{"compound": "Ta₂Ti₂VN₅ (tantalum titanium vanadium nitride)", "space_group": "P6̄m2", "method": "DFT-HSE06", "theoretical E_gap [eV]": 0.0}
{"compound": "magnesium orthotitanate", "space_group": "Pbam", "method": "rigid-ion Morse (force field)", "cell volume per atom [Å^3/atom]": 10}
{"compound": "ScGa2Al2N5", "space_group": "R3m", "system": "-1% biaxial strain in the (0001) plane", "method": "HSE12", "theoretical E_gap [eV]": 4.3}
{"compound": "Nb₂MoRu intermetallic", "space_group": "Fm3̄m", "method": "DFT-PBEsol", "density of states within about 0.2 eV of the Fermi energy [states/eV per atom]": 0.535, "average vF [10⁵ m/s]": 3.796}